[GGA-PBEsol] Ti3Al (space group I4/mmm), neutral B interstitial, 36-atom cell, Ti-rich: defect formation energy = 0.0 eV
[MACE-MPA-0 (machine-learned potential)] Al2O3 (space group P63/mmc), neutral Al vacancy (6-fold site), 40-atom cell, Al-rich: defect formation energy = 10.4 eV